When the etch step (*O)2Si(OH)2 + H2O(g) → (*O)Si(OH)3 + *OH (H2O breaking the Si-O back bond) on hydroxylated α-quartz SiO$_{2}$(0001) surface with a geminal silanol density of 9.7 OH/nm² (surface area of 1.44 nm² per cell) is calculated with transition-state theory on ωB97M-V//r²SCAN+rVV10 with a CCSD(T) cluster correction (remark: r2SCAN+rVV10 missed its lab check on barriers), the lg(r/s⁻¹) per free surface site at 25 °C, starting from the gas at a pressure of 1 Torr is -24.5, the lg(r/s⁻¹) per free surface site at 250 °C, starting from the gas at a pressure of 1 Torr is -13.2, the lg(r/s⁻¹) per free surface site at 600 °C, starting from the gas at a pressure of 1 Torr is -7.0, the base-10 logarithm of the forward rate constant in s⁻¹ at 25 °C, with the adsorbed state as the initial state is -20.6, the base-10 logarithm of the forward rate constant in s⁻¹ at 250 °C, with the adsorbed state as the initial state is -6.5 and the base-10 logarithm of the forward rate constant in s⁻¹ at 600 °C, with the adsorbed state as the initial state is 0.9.
When the reaction SiH2Cl2(g) → SiHCl2* + H* (dissociative adsorption; SiHCl2 goes to the Ge atom and H to the Si atom) at the two atoms of one dimer (bare Si and bare Ge) on Si(001)-(2×1):H surface, apart from the reacting sites (A = 2.36 nm² per surface cell) is calculated with transition-state theory on rev-vdW-DF2//r²SCAN+rVV10 (remark: r2SCAN+rVV10 missed its lab check on barriers), the log rate (base 10, s⁻¹ per free site) with the gas at 1 Torr as the initial state, at 400 °C is 1.4, the log rate (base 10, s⁻¹ per free site) with the gas at 1 Torr as the initial state, at 600 °C is 1.4, the log rate (base 10, s⁻¹ per free site) with the gas at 1 Torr as the initial state, at 800 °C is 1.5, the log rate (base 10, s⁻¹ per free site) with the gas at 1 Torr as the initial state, at 1000 °C is 1.5, the base-10 logarithm of the rate constant (s⁻¹) at 400 °C, with the adsorbed state as the initial state is 10.2 and the base-10 logarithm of the rate constant (s⁻¹) at 600 °C, with the adsorbed state as the initial state is 10.6.
We ran transition-state theory on rev-vdW-DF2//r²SCAN+rVV10 on the reaction O-H* + BCl3 → O-BCl2* + HCl (first ligand exchange) on OH- and H-passivated Si(100)-2×1 with one of each per dimer, lined up on opposite sides of the dimer row (in-plane supercell area of 1.18 nm²) (remark: r2SCAN+rVV10 missed its lab check on barriers) and found that its lg(r/s⁻¹) per vacant site for reaction from the gas phase at 200 °C and 1 Torr is 1.8, its lg(r/s⁻¹) per vacant site for reaction from the gas phase at 300 °C and 1 Torr is 1.6, its lg(r/s⁻¹) per vacant site for reaction from the gas phase at 400 °C and 1 Torr is 1.5, its log_10 k(100 °C) for barrier crossing by the adsorbed reactant (k in s⁻¹) is 1.1, its log_10 k(200 °C) for barrier crossing by the adsorbed reactant (k in s⁻¹) is 3.7 and its log_10 k(300 °C) for barrier crossing by the adsorbed reactant (k in s⁻¹) is 5.4.
When the etch step (*N)2(*NH)Si(OH) + HF(g) → (*N)(*NH)SiF(OH) + *NH (HF breaking the Si-N back bond (to *N)) on β-Si$_{3}$N$_{4}$(0001) surface with 6.0 NH$_{2}$ groups and 6.0 NH groups per nm² (simulation cell of 1.50 nm²) is calculated with transition-state theory on HSE06-D3(BJ)//r²SCAN+rVV10 with a ωB97M-V cluster correction (remark: r2SCAN+rVV10 missed its lab check on barriers; a higher saddle may lie on the way), the log10 of the rate of passage through the TS in s⁻¹ per free site from the gas-phase reactant at 1 Torr and 250 °C is -11.0, the log10 of the rate of passage through the TS in s⁻¹ per free site from the gas-phase reactant at 1 Torr and 600 °C is -5.6, the log10 of the forward rate constant (s⁻¹) at 25 °C, starting from the adsorbed reactant is -22.1, the log10 of the forward rate constant (s⁻¹) at 250 °C, starting from the adsorbed reactant is -7.3 and the log10 of the forward rate constant (s⁻¹) at 600 °C, starting from the adsorbed reactant is 0.6.